Calculated properties

ordered Mg₀.₂₅Zn₀.₇₅Se [I4̄2m, no. 121] / r2SCANh / ΔH_f -1.05 eV atom⁻¹
Ga1 Rh1 Ti1 [P6₃/mmc, no. 194] / r2SCAN+rVV10 / ΔH_f -0.80 eV atom⁻¹